{"formula": "LiTl4F5", "sg": "I4/m", "xc": "SevenNet-0+D3(BJ) (machine-learned potential)", "E_form [eV/atom]": -1.97}
{"formula": "Cs2NbF4", "sg": "I4/mmm", "xc": "PBEsol", "E_form [eV/atom]": -2.28}
{"formula": "Cs₂I₄InRb", "sg": "P2/m", "xc": "PBEsol", "E_form [eV/atom]": -1.39}
{"formula": "Li₂RbSb", "sg": "R3̄m", "xc": "MACE-MPA-0+D3(BJ) (machine-learned potential)", "E_form [eV/atom]": -0.56}
{"formula": "SSb₂Zn", "sg": "R3m", "xc": "optB88-vdW", "E_form [eV/atom]": -0.31}
{"formula": "K3O4Br", "sg": "I4/mmm", "xc": "SevenNet-0 (machine-learned potential)", "E_form [eV/atom]": -1.10}
{"formula": "GaInS₄Sr", "sg": "P4/nbm", "xc": "PBEsol", "E_form [eV/atom]": -1.09}
{"formula": "CrRh₂", "sg": "C2/m", "xc": "r²SCAN", "E_form [eV/atom]": -0.08}
{"formula": "iron(III) tantalate (FeTaO₄)", "sg": "F222", "xc": "r2SCAN+rVV10", "E_form [eV/atom]": -2.51}
{"formula": "LiNO₂", "sg": "Imm2", "xc": "r²SCAN", "E_form [eV/atom]": -0.97, "experimental value": "LiNO2 (phase not stated): formation enthalpy = -372.4 kJ/mol (298 K)"}
{"formula": "AsB₃InN₃", "sg": "R3m", "xc": "LDA", "remark": "doubtful: it includes the strain energy of another functional's geometry", "E_form [eV/atom]": -0.22}
{"formula": "Hg4S3Te", "sg": "P-4m2", "xc": "PBEsol", "E_form [eV/atom]": -0.17}
{"formula": "Mo₂RhTi₃", "sg": "P4/mmm", "xc": "PET-OMat-S (machine-learned potential)", "E_form [eV/atom]": -0.34}
{"formula": "As₃GaIn₄P₂", "sg": "R3m", "xc": "PET-OMat-S (machine-learned potential)", "E_form [eV/atom]": -0.24}
{"formula": "AlNi₂Sc", "sg": "P4/mmm", "xc": "HSE06", "remark": "doubtful: it includes the strain energy of another functional's geometry", "E_form [eV/atom]": -0.58}
{"formula": "AsPtY", "sg": "P6̄m2", "xc": "PBEsol", "E_form [eV/atom]": -1.24}
{"formula": "Mg₃SSe₂", "sg": "Immm", "xc": "PBEsol", "E_form [eV/atom]": -1.33}
{"formula": "AlGa₃In₂N₆", "sg": "P1", "xc": "MACE-MPA-0 (machine-learned potential)", "E_form [eV/atom]": -0.47}
{"formula": "lithium orthoniobate (Li₃NbO₄)", "sg": "C2/m", "xc": "r²SCAN", "E_form [eV/atom]": -2.57}
{"formula": "Br₄InRb₂Tl", "sg": "P2/m", "xc": "r2SCAN+rVV10+SOC", "E_form [eV/atom]": -1.51}
{"formula": "In₆O₁₂Sr₄Te", "sg": "I4̄3m", "xc": "SevenNet-0 (machine-learned potential)", "E_form [eV/atom]": -1.88}
{"formula": "In₂N₇Sc₄Y", "sg": "R3m", "xc": "PET-MAD-S 1.6+D3(BJ) (machine-learned potential)", "E_form [eV/atom]": -1.60}
{"formula": "thallium arsenic selenide (Tl₃AsSe₃)", "sg": "R3m", "xc": "PET-OMAD-S (machine-learned potential)", "E_form [eV/atom]": -0.26}
{"formula": "CoPd₂Si₆", "sg": "P3̄m1", "xc": "SCAN", "E_form [eV/atom]": -0.30}